{"formula": "Al₄GeSiO₁₀", "sg": "No. 38", "xc": "PBEsol", "calculated direct gap Eg,dir [eV]": 4.370}
{"formula": "BeZnTe2", "sg": "P-4m2", "case": "+1.5% uniaxial strain along [001]", "xc": "DSH", "calculated direct gap Eg,dir [eV]": 3.035}
{"formula": "Cd₄SSe₂Te", "sg": "No. 115", "case": "at 6 GPa", "xc": "WC", "calculated direct gap Eg,dir [eV]": 0.787}
{"formula": "GeSi₂", "sg": "No. 156", "case": "uniaxial strain ε = +1.2% along [0001]", "xc": "HSE06", "calculated direct gap Eg,dir [eV]": 2.039}